{"compound": "Al6N5P", "space_group": "Cm, #8", "system": "fixed Ga6N5P cell", "method": "DFT-PBEsol", "remark": "doubtful: the gap is so narrow that the bands may be inverted", "hole mass (harmonic mean over directions) [m_e]": 0.389}
{"compound": "disodium oxide", "space_group": "Pnma, #62", "system": "+3% axial strain in the [100] direction", "method": "PBE+D3(BJ)", "electron effective mass [electron masses]": 0.29}
{"compound": "Pb2STe", "space_group": "C2/m", "method": "DFT-PBEsol", "lattice constant a [Å]": 7.517, "lattice constant b [Å]": 13.22, "lattice constant c [Å]": 7.544, "density [g/cm³]": 8.097, "mean distance to the nearest neighbour [Å]": 2.980, "β of the conventional cell [°]": 109.6}
{"compound": "HfSnSi2O8", "space_group": "Pmmm, #47", "method": "DFT-PBEsol", "hole mass (harmonic mean over directions) [m_e]": 1.849, "shear modulus (Hill average) [GPa]": 114.9, "Young's modulus (Hill average) [GPa]": 296.2, "Poisson's ratio (Hill average)": 0.289, "longitudinal speed of sound in a polycrystal [km/s]": 7.720}